First-principles data

Sc₃AlN₄ (space group Pm3̄m)
functional: SevenNet-0 (machine-learned potential)
ΘD (elastic): 807.6 K

Ba2ZrTiO6 (space group Fm-3m)
functional: DFT (PBEsol)
ΘD (elastic): 574.5 K

InGa₃N₃As (space group Cm)
functional: PET-OMAD-S (machine-learned potential)
ΘD (elastic): 359.1 K

Ga₅N₂Sb₃ (space group C2)
functional: MACE-MPA-0 (machine-learned potential)
ΘD (elastic): 229.6 K

Li₂TaNbO₆ (space group R3)
functional: DFT (PBE)
ΘD (elastic): 515.6 K

RuRhAl₂ (space group P4/mmm)
functional: DFT (PBEsol)
ΘD (elastic): 545.5 K

Pd₂Pt₂SiGe₃ (space group I4mm)
functional: PET-OMAD-S (machine-learned potential)
ΘD (elastic): 258.6 K

InAlO₃ (space group C2/m)
functional: DFT (PBEsol)
ΘD (elastic): 515.2 K

Y₄Pt₄Sn₃Ge (space group P4̄3m)
functional: MACE-MPA-0 (machine-learned potential)
ΘD (elastic): 168.8 K

YScIn₂N₄ (space group C2/m)
functional: DFT (PBE)
ΘD (elastic): 507.8 K

Y₃Sc₃FeP₂ (space group Amm2)
functional: PET-OMat-S (machine-learned potential)
ΘD (elastic): 329.6 K

W₂MoS₆O₃ (space group Cmmm)
functional: PET-OMAD-S (machine-learned potential)
ΘD (elastic): 442.8 K